First-principles data

V_O defect in the interface region of a-HfO$_2$ on a-Al$_2$O$_3$, 0.9 Å deep in the a-HfO$_2$ layer measured from interface 1, bonded to 1 Al and 2 Hf by HISS (remark: one site in one model; a metastable level in HSE06; a nearby site is lower; a lower state of another sort isn't counted; the same calculation in HSE06 missed its lab check) => ε(+1/0) − E$_{VBM}$, a-HfO$_2$ 3.80 eV
V_O–Cl complex near the a-HfO$_2$/a-SiO$_2$ interface, 5.5 Å into the a-HfO$_2$ from interface 1 by HSE06 (remark: one site in one model; a metastable level; includes a wider rearrangement of the stack; this method missed its lab check) => ε(+3/+2) − E$_{VBM}$, a-HfO$_2$ 1.15 eV
near-interface N_O in an a-HfO$_2$/a-InGa$_3$Zn$_2$O$_8$ stack, layer: amorphous HfO$_2$, distance from interface 1: 5.5 Å, bonded atoms: 4 Hf by HSE06 (remark: one site in one model; a metastable level; includes a wider rearrangement of the stack; this method missed its lab check) => ε(+1/0) − E$_{VBM}$, a-HfO$_2$ 1.98 eV, separation between the amorphous HfO$_2$ conduction-band edge and the +1/0 trap level, E$_C$ − E$_t$ 3.57 eV